| formula | space group | system | theory | remark | result |
|---|---|---|---|---|---|
| amorphous phase of In-Ga-Zn-O with 1:2:1 cation stoichiometry | - | Ga atom (neighbours O at 1.93, 1.94, 1.99 and 2.09 Å; nearest metal Zn at 2.90 Å; 1.97 Å from the defect) with the most spin in its sphere at an O vacancy (charge +1; the missing O was bonded to 1 In, 1 Ga and 1 Zn; nearest metals Ga at 2.0 Å, Zn at 2.0 Å, In at 2.9 Å, Ga at 3.1 Å and Ga at 3.2 Å) | r²SCAN | not checked against measurements; a learned potential made the glass; this method's Ga and In couplings were 30 to 70% too small in two measured radicals; the isotropic part lacks core polarization; this form is never the stable one in HSE06 | isotropic ⁶⁹Ga hyperfine coupling 1789 MHz; principal ⁶⁹Ga hyperfine value (smallest in size) 1723 MHz; principal ⁶⁹Ga hyperfine value (middle in size) 1724 MHz; principal ⁶⁹Ga hyperfine value (largest in size) 1920 MHz |
| the gas-phase dissociative ionization e⁻ + SiH3Me → SiH3 + CH3⁺ + 2 e⁻ | - | - | CCSD(T)//ωB97X-D3(BJ) | not checked against measurements | thermochemical threshold energy at 0 K 13.54 eV |
| tetragonal MoSi$_{2}$(110) surface (Mo/Si-terminated) containing one As-on-Si point defect at a depth of 2.3 Å | - | - | r²SCAN+rVV10 on rescaled rev-vdW-DF2 geometries | the same calculation in rev-vdW-DF2 missed its lab check on pure metals | substitution energy (As taken from gaseous AsH3 minus 3/2 H2, Si returned to solid Si) 0.16 eV; segregation energy (from the like site 4.5 Å deep, negative if this site is favored) -0.04 eV |
| gas-phase reaction P(CF3)3 → P(CF3)2 + CF3 | - | - | r²SCAN-D4//PBE0-D3(BJ) | - | bond dissociation enthalpy at 298 K 265.7 kJ/mol |
| the reaction WCl5* → WCl4* + Cl* on W(110) | - | - | harmonic transition-state theory on RPBE//rev-vdW-DF2 | it probably has a faster way to split | log10 of the forward rate constant in s⁻¹ (200 °C) 11.4; log10 of the forward rate constant in s⁻¹ (300 °C) 11.6; log10 of the forward rate constant in s⁻¹ (400 °C) 11.8; log10 of the backward rate constant in s⁻¹ (300 °C, per site at unit coverages) 5.4; log10 of the reaction probability per collision from the gas (300 °C) 0.0 |
| corundum (Al$_{2}$O$_{3}$) | - | phosphorus diffusing interstitially, path: the lowest for long-range travel, charge -1 | HSE | not checked against measurements | migration barrier 1.19 eV |
| dimer-reconstructed Si(100)-(2×1) surface with each dimer atom capped by one F | - | etch step (*Si)2(*SiF)Si• + HBr(g) → (*Si)2(*SiF)SiBr + H(g) (the dangling bond taking Br from HBr), 1.18 nm² slab cell | HSE06-D3(BJ)//r²SCAN+rVV10 with a CCSD(T) cluster correction | this method missed its lab check on barriers; semilocal DFT tends to lower or remove radicals' barriers | activation barrier (from the adsorbed state) 0.83 eV; transition-state energy (relative to the separated reactants) 0.54 eV; reverse barrier (from the adsorbed products) 0.25 eV; overall barrier (largest rise from any state to a later one, desorption included) 0.83 eV |
| Pt adatom on freestanding monolayer 1T-PtSe$_{2}$ | - | - | rev-vdW-DF2 | - | most stable charge with Fermi level in mid gap 0.00 e |
| gas-phase dissociative electron attachment e⁻ + Hf(OMe) → Hf + OCH3⁻ | - | - | CCSD(T)//ωB97X-D3(BJ) | not checked against measurements; an atom's spin-orbit lowering may be too small | thermochemical threshold energy at 0 K 3.79 eV |
| acid-hydrolytic rupture of the Si–N linkage of Si(OH)$_{3}$-NHSiF$_{3}$ (a molecular model of silicon nitride) by H$_{3}$O⁺ in aqueous media | - | plus 3 explicit H2O, etchant conc. 1 M, proceeding associatively | PBE0-D3(BJ)/SMD//B3LYP-D4 | this method missed its lab check; probably too high, as the hydronium must stay beside the bond; ωB97M-V's Si-N barriers are far below those from measured etch rates | Gibbs energy barrier at 25 °C (largest rise from the reactants or any minimum reached first) 82.1 kJ/mol; log10 of the Eyring rate per bond in s⁻¹ (25 °C, 1 mol/L of etchant) -1.6 |
| tetragonal Ni$_{4}$P$_{2}$Y | #136 | cell and coordinates from the r²SCAN meta-GGA | LAK | - | product ρλ of resistivity and mean free path (constant mean free path, along a) 18.5 ×10⁻¹⁶ Ω m²; product ρλ of resistivity and mean free path (constant mean free path, along c) 13.3 ×10⁻¹⁶ Ω m²; product ρλ of resistivity and mean free path (constant mean free path, from the conductivity's mean over directions) 16.4 ×10⁻¹⁶ Ω m² |
| the reaction SiN(CH3)2* + H* → HN(CH3)2* + Si* on Si-terminated Mo3Si(110) | - | - | harmonic transition-state theory on r²SCAN+rVV10//rev-vdW-DF2 | the same calculation in rev-vdW-DF2 missed its lab check on barriers | log10 of the forward rate constant in s⁻¹ (200 °C, per site at unit coverages) 0.7; log10 of the forward rate constant in s⁻¹ (300 °C, per site at unit coverages) 3.0; log10 of the forward rate constant in s⁻¹ (400 °C, per site at unit coverages) 4.6; log10 of the backward rate constant in s⁻¹ (300 °C, per site at unit coverages) 0.7 |
| a free-standing (111) film of 5 cation layers cut from polar orthorhombic (Pca21) Hf0.5Zr0.5O2 | - | polar axis c, Hf and Zr in alternate planes, with 5 H2O taken up on each face per 45 Å² cell | r²SCAN on r²SCAN+rVV10 geometries | the same calculation in r2SCAN+rVV10 missed its lab check; includes the effect of the field from its faces' net charge | energy change from the bare film (per H2O taken up, negative if favorable) -1.049 eV |
| reaction Ru(C6H6)* + O* → Ru* + cyclo[CH(O)CHCHCHCHCH]* on Ru(10-15) | - | - | harmonic transition-state theory on optB88-vdW//rev-vdW-DF2 | the same calculation in rev-vdW-DF2 missed its lab check on barriers; the saddle is only one stage's, and another may be higher; DFT didn't follow the whole path | log10 of the forward rate constant in s⁻¹ (200 °C, per site at unit coverages) -12.3; log10 of the forward rate constant in s⁻¹ (300 °C, per site at unit coverages) -8.1; log10 of the forward rate constant in s⁻¹ (400 °C, per site at unit coverages) -5.1; log10 of the backward rate constant in s⁻¹ (300 °C, per site at unit coverages) 6.9 |
| gas-phase reaction TeCl2 + NH3 → TeCl(NH2) + HCl | - | - | PBE0-D3(BJ) | - | magnitude of the transition state's imaginary frequency 242 cm-1; N-H distance in the transition state (breaking bond) 1.481 Å; Te-Cl distance in the transition state (breaking bond) 3.140 Å; Cl-H distance in the transition state (forming bond) 1.419 Å; Te-N distance in the transition state (forming bond) 2.048 Å |
| the reaction 1/2 [RhCl3]2(g) + Si2H6(g) → RhSi(s) + SiHCl3(g) + 5/2 H2(g) | - | - | ωB97M(2) with measured sublimation enthalpies and rev-vdW-DF2's formation energy of the solid | the same calculation in ωB97M-V missed its lab check | reaction enthalpy at 298 K -6.65 eV |